DFT results

crystal & space group & system & theory & remark & quadrupole coupling eQVzz/h of ¹⁷O [MHz] & net spin on the atom (in its Voronoi cell) [electrons] \\
\hline
o-hafnium dioxide & Pca2₁, No. 29 & F-Al pair (F_O–Al_Hf), charge +1, spin 1/2, on the O site with 3 Hf at a mean 2.10 Å, about C1 symmetry, nucleus: O with 1 Al at 1.98 Å, 2 Hf at 2.08 to 2.25 Å and 1 O at 2.26 Å, 2.26 Å from the atom with the most spin & r2SCAN on HSE06 geometries & a lower, rearranged state exists; the electron may be partly the host's own & -3.82 & 0.302 \\
corundum (aluminium oxide) & - & Y-Y pair (Y_Al–Y_Al), charge +2, spin 1, about C1 symmetry, nucleus: O with 3 Al at 1.89 to 2.01 Å and 1 Y at 2.52 Å, 7.33 Å from the atom with the most spin & r2SCAN on HSE06 geometries & - & -8.28 & 0.525 \\